DFT results

LaRu2GeSi in I4mm, no. 107, (100) face, 8.5 Å film / HSE06 / work function φ 4.1 eV
HfPt2, (101)-oriented slab, about 13 Å thick ({301} on the underlying tetragonal axes), with Pd for the outermost Pt / r²SCAN / work function φ 4.4 eV
Zr2TiGe2 in P4/mbm, no. 127, (101) face, 11.6 Å film / OFR2 / work function φ 3.7 eV
GdPd2In in Fm-3m, no. 225, (110) face, 9.5 Å film / HISS / work function φ 3.3 eV
Ba2CaTaO6 in C2/m, no. 12, (010) face, 11.9 Å film / r²SCAN / work function φ 5.8 eV
Ti5ZnSb2 in I4/mcm, no. 140, (100) face, 10.4 Å film / SOGGA / work function φ 4.2 eV
WSnS4 in Pmmn, no. 59, freestanding sheet, 2 layers / optB86b-vdW / work function φ 6.1 eV
rutile vanadium(IV) oxide, (110) face, 12.8 Å film / vdW-DF2 / work function φ 5.7 eV [lab value: VO2 (P21/c): work function = 4.81 eV]